DFT results

B3LYP predicts that tetragonal B2 N1 P1 (P-4m2) (+1.5% [001] uniaxial strain) has a calculated band gap of 2.3 eV.